Within HSE, Na₃Ho₂SbSe₆ in C2/m, monoclinic (remark: 4f levels left out) is found to have a calculated electronic band gap of 2.77 eV. Ba₆AgSb₂I₃ in C2/m, monoclinic was studied in r2SCAN+rVV10, where its calculated electronic band gap equals 0.00 eV.